DFT results

transition-state theory on optB88-vdW//r²SCAN+rVV10 gives the reaction [C6H6N]* + Ta(NtBu)(NMe2)3 → NMe2* + [C6H6N]Ta(NtBu)(NMe2)2 (Ta(NtBu)(NMe2)3 = (tert-butylimido)tris(dimethylamido)tantalum) at a full inhibitor layer of aniline (bound by aniline → C6H6N* + ½ H2; 5.4 per nm²) on clean copper (111) surface (1.48 nm² surface unit cell, gas-phase pressure of 10 Pa) (remark: not checked against measurements; a surface atom is drawn up, over an unknown barrier; an inhibitor lifts off the surface, over an unknown barrier; from a constrained structure, not a true saddle; the products lie above the transition state; with estimated vibrations) an E_a(from adsorbed state, 250 °C) in the Arrhenius rate law of 1.39 eV, a log10 of the rate constant from the adsorbed state in s⁻¹ at 250 °C of -2.3, a base-10 logarithm of the reverse rate coefficient in s⁻¹ at 250 °C of 6.7 and a log10 of the reaction probability per impingement at T = 250 °C of -16.9.
transition-state theory on optB88-vdW//r²SCAN+rVV10 gives the reaction HfCp(NMe2)3 → C11H22HfN3* + H* (by C-H scission; HfCp(NMe2)3 = (cyclopentadienyl)tris(dimethylamido)hafnium) at a full inhibitor layer of 1-octanethiol (bound by OctSH → C8H17S* + ½ H2; 5.7 per nm²), less one molecule per cell, on clean ruthenium (0001) surface (1.57 nm² surface unit cell, gas-phase pressure of 10 Pa) (remark: not checked against measurements; from a constrained structure, not a true saddle; the final products' energy is unknown; the inhibitors move aside, over an unknown barrier; the reference layer relaxed to a lower form; with estimated vibrations) a base-10 logarithm of the per-site net rate in s⁻¹ at 150 °C, assuming no competing reactions of -45.6, a base-10 logarithm of the per-site net rate in s⁻¹ at 250 °C, assuming no competing reactions of -38.2 and a base-10 logarithm of the per-site net rate in s⁻¹ at 350 °C, assuming no competing reactions of -33.2.
optB88-vdW//r²SCAN+rVV10 gives the reaction O-H* + GaCl3 → O-GaCl2* + HCl at a full inhibitor layer of (dimethylamino)trimethylsilane (bound by SiMe3(NMe2) + H* → SiC3H9* + C2H7N; 2.5 per nm²) on amorphous HfO2 with 6.7 OH/nm² (in-plane cell area 1.19 nm²) (remark: not checked against measurements; one patch of a glass that a learned potential made) a reaction energy between isolated reactants and isolated products of -0.54 eV.
transition-state theory on HSE06-D3(BJ)//r²SCAN+rVV10 gives the reaction O-[C3H9Si]* + TiBr4 → O-TiBr3* + [C3H9Si]Br at a full inhibitor layer of (dimethylamino)trimethylsilane (bound by SiMe3(NMe2) + H* → SiC3H9* + C2H7N; 2.8 per nm²), less one molecule per cell, on amorphous SiO2 with 4.1 OH/nm² (1.45 nm² surface unit cell, gas-phase pressure of 10 Pa) (remark: not checked against measurements; one patch of a glass that a learned potential made; the slab has a lower form; with estimated vibrations) a log10 of the rate constant from the adsorbed state in s⁻¹ at 400 °C of -2.3.
transition-state theory on r²SCAN+rVV10 predicts that the reaction Ru(C6H6)(chd·H)* + H2 → Ru(chd·H)(H2)* + C6H6 on amorphous MoO3 with 4.1 OH per nm² (a model of molybdenum's native oxide), carrying the product of O-H* + Ru(C6H6)(chd) → O-Ru(C6H6)(chd·H)* (1.46 nm² surface unit cell, gas-phase pressure of 10 Pa) (remark: not checked against measurements; a lower path may exist; from a constrained structure, not a true saddle; its electronic state is in doubt; one patch of a glass that a learned potential made; the precursor's own reaction is doubtful; with estimated vibrations) has a base-10 logarithm of the per-site net rate in s⁻¹ at 150 °C, assuming no competing reactions of -14.4, a base-10 logarithm of the per-site net rate in s⁻¹ at 250 °C, assuming no competing reactions of -11.1, a base-10 logarithm of the per-site net rate in s⁻¹ at 350 °C, assuming no competing reactions of -8.9 and a base-10 logarithm of the per-site net rate in s⁻¹ at 450 °C, assuming no competing reactions of -7.3.
r²SCAN+rVV10 predicts that the reaction Si(OH)(OtBu)3 → Si(OtBu)3* + OH* (Si(OH)(OtBu)3 = tris(tert-butoxy)(hydroxy)silane) at a full inhibitor layer of butanethiol (bound by BuSH → C4H9S* + ½ H2; 6.1 per nm²) on clean tungsten (110) surface (in-plane cell area 1.48 nm²) (remark: not checked against measurements; a surface atom is drawn up, over an unknown barrier; from a constrained structure, not a true saddle; its electronic state is in doubt) has a transition-state energy relative to the separated reactants of 9.54 eV, a surface reaction barrier starting from the adsorbed state of 10.18 eV and an E_TS(inhibited) − E_TS(uninhibited), each at its best site of 11.50 eV.
r²SCAN+rVV10 predicts that H2 adsorbed on a full inhibitor layer of bis(dimethylamino)dimethylsilane (bound by SiMe2(NMe2)2 → SiC4H12N* + C2H6N*; 1.3 per nm²) on bare TiSi2 (C54) (001) (in-plane cell area 1.57 nm²) (remark: this method missed its lab check on layers' densities and losses; the slab has a lower form) has a molecular adsorption energy, E(surface + molecule) − E(surface) − E(molecule) of -0.29 eV.
r²SCAN+rVV10 predicts that MoO2Cl2 adsorbed on a full inhibitor layer of isopropanol (bound by iPrOH → C3H7O* + ½ H2; 5.0 per nm²) on clean TiN(100) (in-plane cell area 1.78 nm²) (remark: not checked against measurements; its electronic state is in doubt; the adsorbed precursor is ionized, so this holds only at about one per cell) has a molecular adsorption energy, E(surface + molecule) − E(surface) − E(molecule) of -0.93 eV.